DFT results

HgAlInS$_{2}$Se$_{2}$ (space group C2, no. 5), neutral Hg vacancy defect, 35-atom simulation cell by PBE => total magnetization of the cell 1.971 Bohr magnetons, largest on-site spin moment 0.268 Bohr magnetons
MnBi2Se2Te2 (space group P1), S substituting for Se (next to 3 Bi), 1 in 8 by r²SCAN+rVV10 => total magnetization of the cell 0.000 Bohr magnetons, largest on-site spin moment 4.342 Bohr magnetons
Al$_{2}$PAs (space group R3m, no. 160), neutral Al vacancy defect (next to 4 P), 32-atom simulation cell by PBE+D3(BJ) (remark: doubtful: the cell, or its vacuum, may be too small for this result) => total magnetization of the cell 0.997 Bohr magnetons, largest on-site spin moment 0.510 Bohr magnetons
Cd$_{5}$Zn$_{2}$SSe$_{6}$ (space group R3m, no. 160), substitutional Li on the Cd site (site 5 of 5), 20% Li-doped by PBE+D3 (remark: doubtful) => total magnetization of the cell 0.178 Bohr magnetons, largest on-site spin moment 0.072 Bohr magnetons